compound & space group & case & theory & remark & result & lab value \\
\hline
Ir2SnSb & P-6m2 & - & r²SCAN+rVV10 & - & average volume per atom 19 Å^3/atom & - \\
orthorhombic VZn₂BiO₆ & Pnma & - & r²SCAN, of the electrons alone, at long wavelengths & - & birefringence Δn 0.179; refractive index n 2.112 & - \\
rhombohedral VY₃O₆ & R-3 & - & Meep, on r²SCAN with the gap of HSE06 & - & WGP ER (λ = 193 nm) 5.8 dB; wire-grid transmission for the passed polarisation at 193 nm 69 % & - \\
Sn3O4 & P21/c & - & DFT-HSE06 & - & average volume per atom 17 Å^3/atom & - \\
tetragonal MnLiRbTe₂ & I-4m2 & - & r²SCAN+rVV10 & - & G-modulus 13 GPa; Young's modulus E 34 GPa & - \\
cubic Ag₃KS₂ & Fd-3m & (210) slab & r²SCAN+rVV10 & perhaps lowered by a distortion & specific surface energy 0.5 J m⁻² & - \\
orthorhombic HgMgSe₂ & Pmn2₁ & - & QSGW with the vertex & - & Eg (QSGW with vertex corrections) 1.79 eV; minimum direct band gap from QSGW with vertex corrections 1.83 eV & - \\
cubic SrTiO3 & Pm-3m & - & TASK & - & excess of the minimum direct energy gap over Eg (DFT, TASK functional) 0.36 eV & - \\
monoclinic Ce₂SrBaO₆ & P2₁/m & - & DFT-r2SCAN & - & net spin moment 0.0 μB per atom & - \\
orthorhombic BeCdSe₂ & Pna2₁ & - & a model fitted to full electron-phonon transport (PBEsol, on bands fitted to HSE06's) & - & peak directionally averaged thermoelectric power factor for electrons, predicted by a model fit to full matrix elements 5.3 μW/(cm K²) & - \\
monoclinic CdCu₂GeSeS₃ & Cm & - & DFT-HSE06 & - & average volume per atom 21 Å^3/atom & - \\
tetragonal U₂BiON & I-4m2 & - & DFT-r2SCAN & - & bandwidth of hyperbolic dispersion 0.00 eV; C* (CIE L*C*h) 1; CIELAB lightness 68.9; a* value 1; CIELAB b* 0.0; minimum plasma frequency over polarization directions 0.58 eV & - \\
orthorhombic CdSiAsP & I2₁2₁2₁ & - & full matrix elements in PBEsol, on HSE06's bands & - & μp (full-matrix-element calculation) 360 cm²/Vs & - \\
rhombohedral potassium tetracyanocuprate(I) & R3c & - & HSE06, on the structure from r²SCAN+rVV10, of the electrons alone, at long wavelengths & - & HSE06 refractive index 1.566; birefringence at the HSE06 level 0.009 & refractive index 1.5215 (at 589 nm, 298 K) \\
monoclinic BiCaO₃ & P2₁/c & (10-2) slab & r²SCAN+rVV10 & - & specific surface energy 1.0 J m⁻² & - \\
C49 zirconium disilicide & - & - & anisotropic Eliashberg theory in r²SCAN & - & anisotropic Eliashberg Tc (r2SCAN, with any spin-orbit correction) 0.0 K & - \\
orthorhombic TaCuS₃ & Pnma & - & DFT-r2SCAN & - & κL along the highest-κ direction at 300 K (r2SCAN, BTE) 15.08 W/(m K) & - \\
CsSn6Te8 & P-3 & (11-20) surface & r²SCAN+rVV10 & - & vacuum work function 4.1 eV & - \\
triclinic AlFeMg₂KSi₃O₁₂ & P1 & start: r²SCAN & spin-polarised G0W0@r²SCAN & - & r²SCAN-based G₀W₀ offset of the lowest unoccupied d level above the conduction band edge 0.00 eV & - \\
Cs6BaCl8 & Fm-3m & - & DFT-r2SCAN & - & theoretical density 2.96 g/cm^3; ΔE vs. competing phases 21 meV/atom; cohesive energy per atom 3.47 eV per atom & - \\
orthorhombic TlEr₃S & Pnma & (121) slab & DFT-r2SCAN & - & vacuum work function 2.9 eV & - \\
ZrMnSi & Pnma & - & r²SCAN+rVV10 & - & maximum on-site magnetic moment 3.20 μ_B; saturation magnetisation μ_0M_s 0.00 T; absolute value of the spin polarization at EF 0.00 %; energy gain of the FM state over the most stable alternative spin configuration -74 meV per magnetic atom & - \\
monoclinic Bi₂OSe₂ & C2/m & (100) slab & r²SCAN+rVV10 & - & specific surface energy 0.2 J m⁻² & - \\
thortveitite-type indium germanate & - & - & G0W0 with the Bethe-Salpeter equation (from r²SCAN) & - & computed optical energy gap from BSE on top of G0W0 4.28 eV; lowest direct exciton energy (G0W0+BSE) 4.28 eV; Eb (lowest singlet exciton, G0W0 QP levels) 0.28 eV & band gap 4.43 eV \\